HfIrGe2 (P4/nmm) by PBEsol → softest optical mode frequency at q = 0 (negative if unstable) 80.73 1/cm
Mg4Zn2S4TeSe (Cm), [001]–[010] shear strain: +3% by PET-OMat-S (machine-learned potential) → softest optical mode frequency at q = 0 (negative if unstable) 59.97 1/cm
Sr3Mg2Cu2As4 (P-3m1) by PET-OMat-S+D3(BJ) (machine-learned potential) → softest optical mode frequency at q = 0 (negative if unstable) 56.74 1/cm
InSbO3 (R3m) by PBEsol → softest optical mode frequency at q = 0 (negative if unstable) 124.1 1/cm, mean clamped-ion dielectric constant 4.493, isotropically averaged refractive index n(λ → ∞) 2.120, refractive index difference ne − no -0.079
Fe2Al3Ga (C2), -1% (001) biaxial strain by PBEsol → softest optical mode frequency at q = 0 (negative if unstable) 116.3 1/cm
Cu2GeSe3 (Cmc21) by PET-MAD-S 1.6 (machine-learned potential) → softest optical mode frequency at q = 0 (negative if unstable) 47.35 1/cm, average lattice thermal conductivity at 300 K 3.720 W/m-K, Tr(κL)/3 at 300 K with zero isotopic mass variance 3.756 W/m-K; vs experiment: Cu2GeSe3 (low-temperature modification): thermal conductivity 2.4 W/(m K) (sample with excess chalcogen)
full-Heusler MnRh2Sb (Fm-3m) by SevenNet-l3i5 (machine-learned potential) → softest optical mode frequency at q = 0 (negative if unstable) 103.5 1/cm
Rb5CuSbAs (R3m), same cell size and shape as Cs5CuSbAs by PBEsol → softest optical mode frequency at q = 0 (negative if unstable) 27.69 1/cm
CdI2-type HfS2 by LDA → softest optical mode frequency at q = 0 (negative if unstable) 154.5 1/cm
GeSb2S4 (R-3m) by r2SCAN+rVV10 → softest optical mode frequency at q = 0 (negative if unstable) -42.94 1/cm
MgLaPt2Zn2 (P-3m1) by r2SCAN → softest optical mode frequency at q = 0 (negative if unstable) 61.36 1/cm
K2CdSiTe4 (I-42m), +3.6% shear strain between [110] and [001] by PBEsol → softest optical mode frequency at q = 0 (negative if unstable) 39.87 1/cm
InGaB2Sb4 (Amm2) by LDA → softest optical mode frequency at q = 0 (negative if unstable) 27.60 1/cm
InGaB2N4 (Amm2) by PBEsol → softest optical mode frequency at q = 0 (negative if unstable) 119.1 1/cm
CaMg2CdO4 (Cmmm), -1.5% biaxial strain in the (001) plane by PBEsol → softest optical mode frequency at q = 0 (negative if unstable) 136.0 1/cm, mean clamped-ion dielectric constant 4.084, isotropically averaged refractive index n(λ → ∞) 2.021
Ca5B3O9F (Cm), -0.75% [010] uniaxial strain by PBEsol → softest optical mode frequency at q = 0 (negative if unstable) 35.29 1/cm, mean clamped-ion dielectric constant 2.991, isotropically averaged refractive index n(λ → ∞) 1.729
corundum-type V2O3 (R-3c), +0.8% uniaxial strain along [0001] by PBEsol (remark: doubtful) → softest optical mode frequency at q = 0 (negative if unstable) 229.9 1/cm
Sr2Zn2Al (Immm) by HSE06 → softest optical mode frequency at q = 0 (negative if unstable) 80.66 1/cm
InFeB2O6 (R-3), -2% uniaxial strain along [11-20] by r2SCAN (remark: not the ground state) → softest optical mode frequency at q = 0 (negative if unstable) 174.1 1/cm
Mn2Al2Ge (P-3m1) by PBEsol → softest optical mode frequency at q = 0 (negative if unstable) 49.52 1/cm
Cu7Co (Fm-3m) by HSE06 (remark: not the ground state) → softest optical mode frequency at q = 0 (negative if unstable) 107.4 1/cm
Ta2NbMoP4 (Pmm2) by PBEsol → softest optical mode frequency at q = 0 (negative if unstable) 118.6 1/cm, e-ph coupling constant 0.215, electron mean free path at 300 K 10.20 nm
NiPdAgIn (Pmmm) by r2SCAN → softest optical mode frequency at q = 0 (negative if unstable) 93.18 1/cm
AlB3N4 (P-4m2), +3% [110] uniaxial strain by PBEsol → softest optical mode frequency at q = 0 (negative if unstable) 272.3 1/cm, average lattice thermal conductivity at 300 K 205.2 W/m-K, κph(300 K) perpendicular to the c axis 242.0 W/m-K, c-axis phonon thermal conductivity κph at T = 300 K 131.7 W/m-K, Tr(κL)/3 at 300 K with zero isotopic mass variance 227.2 W/m-K